Computed values

PBEsol run on Ta4FeCu3 in P4/mmm finished: lowest zone-centre optic mode frequency (negative when imaginary) = 57.69 1/cm
PET-OMat-S (machine-learned potential) run on Nb5Al2C2N in R-3m (remark: without LO-TO splitting) finished: top zone-centre optical mode = 624 1/cm
PBEsol run on Rb2TiWN4 in I-4, under biaxial strain of -1% in the (001) plane finished: directionally averaged hole effective mass (harmonic mean) = 0.674 m_0, energy relative to the unstrained structure = 1.075 meV per atom, mean in-plane stress σ∥ (positive = tensile) = -0.950 GPa
PET-OMat-S (machine-learned potential) run on V6CrOsRu4 in Immm finished: cell volume per atom = 13 Å3/atom
PBEsol+DMFT run on K2Li2MoO4 in C2/m finished: highest long-lived on-site d-electron moment in the paramagnetic (PM) phase = 1.806 μB, maximum short-time (τ = 0) d-shell moment = 2.166 μB
rev-vdW-DF2 run on Pb5GeO8 in P-1 finished: cell volume per atom = 16 Å3/atom
r2SCAN run on Ga2PSb in P3m1, P3m1 order with 12% unlike pairs finished: volumetric mass density = 4.970 g cm⁻³, average nearest-neighbor distance = 2.466 angstrom, length of lattice vector a = 4.088 angstrom, c lattice constant = 26.98 angstrom
PBEsol run on CrTi5ZrN7 in R3m finished: magnetic moment = 0.1 μB per atom
PET-OMat-S (machine-learned potential) run on K2AgAuS2 in Ama2 finished: highest phonon frequency at q = 0 for the cell used in the calculation = 285.4 1/cm, E_rel (reference: P-6m2 ordering, 0% unlike pairs) = 5.933 meV per atom
PBEsol run on Ni4CoAl5 in P4/mmm finished: DOS within ~0.2 eV of EF = 0.476 states/eV per atom, Voigt–Reuss–Hill shear modulus = 75.81 GPa, Hill Young's modulus EH = 199.1 GPa, elastic stiffness c11 = 225.2 GPa, elastic stiffness c12 = 152.1 GPa, elastic stiffness c13 = 156.1 GPa
r2SCAN run on K2TcF6 in P-3m1 (remark: doubtful: the average over energy may be far from the value at the Fermi level itself, and can even change the other way) finished: DOS within ~0.2 eV of EF = 1.740 states/eV per atom
PET-OMAD-S (machine-learned potential) run on TaNb6WC4 in P3m1 finished: ΔEf = -0.5 eV atom⁻¹
r2SCAN run on HfZr2Pt4As4 in Pm finished: volumetric mass density = 11.95 g cm⁻³, average nearest-neighbor distance = 2.554 angstrom, length of lattice vector a = 6.642 angstrom, unit-cell edge length b = 3.950 angstrom, c lattice constant = 7.632 angstrom, angle between the a and c axes of the conventional cell = 90.45 °
MACE-MPA-0 (machine-learned potential) run on YTiTa2O8 in I-4 finished: ΔEf = -3.1 eV atom⁻¹
r2SCAN run on InGa6P3As4 in R3m, +3% biaxial strain in the (0001) plane finished: effective mass of electrons = 0.12 m_0
HSE06 run on Lu4CGa2 in I4/mmm finished: ΔEf = -0.5 eV atom⁻¹
r2SCAN run on PtAuAg10 in Cm, uniaxially strained by -0.8% along [010] finished: cell volume per atom = 17 Å3/atom
r2SCAN run on B2 MnPd in Pm-3m, under biaxial strain of +2.4% in the (001) plane (remark: not the ground state; doubtful) finished: energy relative to the unstrained structure = -7.179 meV per atom
PBEsol run on Gd2Rh3Al in R-3m finished: magnetic moment = 2.3 μB per atom
HSE06+D3(BJ) run on Ge2S3Se in Cm finished: theoretical energy gap = 2.7 eV
TM run on IrIn2BiO8 in Cmmm finished: magnetic moment = 0.2 μB per atom
SCAN+rVV10 run on Mo2CrMn in Fm-3m finished: ΔEf = 0.2 eV atom⁻¹
MACE-MPA-0 (machine-learned potential) run on VMoFe in P4/nmm finished: ΔEf = -0.1 eV atom⁻¹
PBEsol run on Ru4FeAl3 in P4/mmm finished: magnetic moment = 0.0 μB per atom